DFT results

## Ca₃Sr₇ (space group P-1, no. 2), (100) surface plane, 11.1 Å thick
optB88-vdW results
WF: 2.57 eV

## V₂W₂S₅Te₃ (space group Pm, no. 6)
r²SCAN+D3(BJ) results
ΔH_f: -0.69 eV per atom